r²SCAN gives Hf7As2P2 [Imm2] a Bader volume averaged over Hf sites of 16.5 Å3, a Bader volume averaged over As sites of 23.6 Å3 and a Bader volume averaged over P sites of 21.2 Å3.

r2SCAN+U gives Sr₃NiPtO₆ [R-3c, No. 167] an absolute difference between majority- and minority-spin VBM energies of 0.14 eV and an absolute difference between majority- and minority-spin CBM energies of 0.21 eV.

r²SCAN gives ZrPdAuZn [F-43m, No. 216] a wavelength of the dip in reflectivity of 420 nm and a R at the reflectance dip of 34 %.

r²SCAN gives Ta₃V₂B₆ [Cmmm, No. 65] a 5d-projected local density of states at the Fermi level per eV per tantalum atom of 0.37, a 3d-projected local density of states at the Fermi level per eV per vanadium atom of 0.81 and a 2p-projected local density of states at the Fermi level per eV per boron atom of 0.056.

r²SCAN predicts that Ni₆CuAl₃ [P2₁/m, No. 11] has a number of electrons in occupied 3d states per Ni atom of 8.9, a Ni 3d-band center vs. EF (occupied states) of -1.97 eV, a number of electrons in occupied 3d states per Cu atom of 9.7, a Cu 3d-band center vs. EF (occupied states) of -3.09 eV, a number of electrons in occupied 3p states per Al atom of 2.5 and an Al 3p-band center vs. EF (occupied states) of -4.34 eV.

r²SCAN gives ZrFe₄Cu [F-43m, No. 216] an absorptive part of the interband relative permittivity at 0.5 eV of 79, an absorptive part of the interband relative permittivity at 0.75 eV of 70, an absorptive part of the interband relative permittivity at 1 eV of 57, an absorptive part of the interband relative permittivity at 1.25 eV of 42, an absorptive part of the interband relative permittivity at 1.5 eV of 31 and an absorptive part of the interband relative permittivity at 2 eV of 23.

r²SCAN gives Rh₂Te [P-62m, No. 189] an absorption cross section per unit volume of a small sphere in water from 400 to 700 nm of 13 μm²/μm³ and an absorption cross section per unit volume of a small sphere in water from 700 to 1350 nm of 3.4 μm²/μm³.

r²SCAN predicts that Ag₂ZnGa [P4/mmm, No. 123] has a bare conduction-electron plasma energy Ep of 8.02 eV, a smallest eigenvalue of the unscreened plasma frequency tensor of 7.60 eV, a lowest plasmon frequency of 11.32 eV, a plasmonic quality factor −ε1/ε2 at 633 nm of 0.96, a solar-weighted absorptance of an optically thick sample of 21 % and a visible light transmittance of a 10 nm film of 19 %.